DFT results

Q: What does PET-OMat-S (machine-learned potential) give for TlMgRbF4 (space group I4mm) ((001) in-plane biaxial strain of -2.4%)?
A: The V/N is 16.8 Å³/atom.

Task: estimate the DFT-r2SCAN result for ZrSc2Mg (space group P4/mmm).
Answer: ρλ perpendicular to the c-axis 14.26 10⁻¹⁶ Ω m² and c-axis resistivity–mean free path product 56.71 10⁻¹⁶ Ω m²

Q: What does PBEsol+U give for Mn2LiNaCs2Te4 (space group C222) (remark: not the ground state)?
A: The magnetization M is 1.00 μB/atom.

Task: estimate the HSE12s result for SbInS3 (space group R3c).
Answer: V/N 25.5 Å³/atom

Task: estimate the PET-OMAD-S (machine-learned potential) result for ZnCd4S3Se2 (space group R3m) (remark: without LO-TO splitting).
Answer: highest optical phonon frequency at Γ 314 1/cm

Task: estimate the SevenNet-l3i5 (machine-learned potential) result for Al2InN3 (space group P3m1).
Answer: formation enthalpy -0.84 eV/atom

Task: estimate the GFN1-xTB (tight binding) result for Ti3C (space group R-3c).
Answer: V/N 14.1 Å³/atom

Q: What does HSEsol give for YAg2Zn2 (space group I4/mmm) (+2.4% biaxial strain in the (110) plane)?
A: The theoretical VBM–CBM gap is 0.00 eV.